When r-boron nitride [R3m] (-2% axial strain in the [11-20] direction) is calculated with r2SCAN+rVV10, the mean lateral strain ε_lat is 0.189 %.
We ran rVV10 on ZrSnS2Te2 [P3m1] (+0.75% axial strain in the [11-20] direction) and found that its mean lateral strain ε_lat is -0.282 %.
When Hf3Pt2SSe9 [P3m1] (-0.5% axial strain in the [1-100] direction) is calculated with r2SCAN+rVV10, the mean lateral strain ε_lat is 0.141 %.
When Y2Sc2AlN5 (yttrium scandium aluminum nitride) [R3m] (-1% axial strain in the [1-100] direction) is calculated with HSE06, the mean lateral strain ε_lat is 0.260 %.